compound	space group	system	method	remark	result
CuSbI	R3̄m	-	r²SCAN+rVV10	-	net spin moment 0.00 μ_B/atom
Cs₂NaGaOS₂	P2₁/c	(110) slab	r2SCAN	-	specific surface energy 0.23 J/m²
TbAl₂Ge₂	P3̄m1	-	linear response in r²SCAN	-	electron-phonon coupling constant 0.32
platinum digermanide	Fm3̄m	wavelength: 830, thickness: 10	r²SCAN, for the best-conducting or the mean polarisation	above a zero of ε1 at 1.79 eV that is too damped to count	lowest plasmon energy (best-conducting or mean polarization) 18.65 eV
silver metagermanate	P2₁2₁2₁	temperature: 300	Boltzmann equation in the hybrid HSE06	-	HSE06-BTE ⟨κl⟩ at 300 K 1.17 W/m-K; phonon thermal conductivity κph in the direction where it is lowest, from the Boltzmann equation with HSE06 at 300 K 0.89 W/m-K; max/min LTC anisotropy at 300 K (DFT-HSE06 + BTE) 1.58; mode-averaged relative phonon linewidth ⟨Γ/ω⟩ (HSE06 + BTE, 300 K) 4.88 %; κC/(κP + κC) at 300 K (phonon BTE, HSE06) 31.96 %
vanadium dioxyfluoride	Cc	-	a learned potential, harmonic, on a structure that the potential relaxed and DFT didn't	-	wavenumber of the lowest-lying q = 0 optical phonon computed with an ML potential (negative for an unstable mode) 74 1/cm; ML-potential frequency of the top Gamma-point phonon excluding the LO shift 1027 1/cm; minimum phonon frequency over cell-doubling q-points with a machine-learned interatomic potential (negative values denote imaginary frequencies) 88 1/cm; imaginary soft-mode frequency from an ML potential (most negative value, 0 if none) 0 1/cm; highest phonon wavenumber calculated with a machine-learning force field 1048 1/cm; mean phonon frequency ⟨ω⟩ (MLIP) 406 1/cm
gadolinium titanate pyrochlore	-	(331) slab	r2SCAN	-	specific surface energy 1.17 J/m²
Ta9Mo2Tc9	Pmmm	-	r2SCAN	-	V/N 15.9 A^3/atom
TiNbVO₆	P2₁	-	r2SCAN	-	E_f -3.00 eV/atom
LaMoN₃	R3c	temperature: 300	r2SCAN	-	κL,c(300 K) from DFT (r2SCAN) + phonon BTE 4.85 W/m-K
Sr₂AgHg₂(AsO₄)₃	I4₁/acd	(001) slab	r2SCAN	may be polar	specific surface energy 0.75 J/m²
zirconium diiodide	P6₃/mmc	-	r²SCAN+D4	-	incompressibility 26 GPa